Computed values

Q: What does r2SCAN + spin-orbit coupling give for orthorhombic YMn2PN (Cmcm)?
A: The m_L(Mn) with spins along the a direction is 0.007 Bohr magnetons and the Mn orbital magnetic moment (spin quantization axis along b) is 0.014 Bohr magnetons.

Q: What does r2SCAN + spin-orbit coupling give for tetragonal GdYZn2As2O2 (P4mm)?
A: The MAE per unit volume is 0.12 MJ/m³ and the MCA energy is 0.10 meV per magnetic atom.

Task: estimate the r2SCAN+rVV10 result for monoclinic Cs2N2F (C2/m).
Answer: calculated band gap 0.15 eV

Task: estimate the r2SCAN meta-GGA result for hexagonal ZrAu2Zn3 (P6/mmm).
Answer: Au-site V_zz -10.4 ×10²¹ V/m² and asymmetry parameter of the electric field gradient at Au 0.00

Task: estimate the r2SCAN meta-GGA result for tetragonal Ni2IrSi (P4/mmm).
Answer: Ni-site V_zz 2.05 ×10²¹ V/m², Ir-site V_zz -22.6 ×10²¹ V/m² and asymmetry parameter of the electric field gradient at Ir 0.00

Task: estimate the r2SCAN + spin-orbit coupling result for tetragonal SrFeGe (P4/nmm).
Answer: MAE per unit volume 0.16 MJ/m³ and MCA energy 0.065 meV per magnetic atom

Q: What does r2SCAN+rVV10 give for SbSe glass (atomic ratio Sb:Se = 20:80)?
A: The electronic dielectric constant is 8.74 and the ε(0) is 15.1.

Task: estimate the r2SCAN meta-GGA result for TiNi2Pt9 (P4/mmm).
Answer: N(E_F) including spin-orbit coupling 0.96 per eV per atom

Task: estimate the r2SCAN + spin-orbit coupling result for orthorhombic MnMoTeO6 (P2_12_12).
Answer: MAE per unit volume 0.017 MJ/m³

Q: What does r2SCAN with HSE06 band edges give for a Sn antisite on the Ga site in orthorhombic Ga4SnO7 (Pmn2_1) (4b lattice site, (x, y, z) = (0.24, 0.68, 0.02), growth limit where this defect forms most easily)?
A: The formation energy for E_F in the middle of the band gap is 0.91 eV.

Q: What does r2SCAN meta-GGA give for orthorhombic Ca8ZnIn2 (Immm)?
A: The ω_p is 1.68 eV, the root mean square (RMS) electron velocity on the Fermi surface is 2.94 ×10⁵ m/s, the figure of merit ρ_0λ is 57.0 ×10⁻¹⁶ Ω m², the minimum unscreened plasma frequency is 1.42 eV, the largest principal value of ω_p is 2.02 eV and the electrical resistivity times electron mean free path (ρ·λ) for transport along the best axis is 41.3 ×10⁻¹⁶ Ω m².

Q: What does r2SCAN meta-GGA give for the 193Ir Mössbauer spectrum of Y2Ir2Cu (C2/c)?
A: The quadrupolar splitting for Ir is -5.82 mm/s, the Ir-site V_zz is -36.0 ×10²¹ V/m² and the asymmetry parameter of the electric field gradient at Ir is 0.55.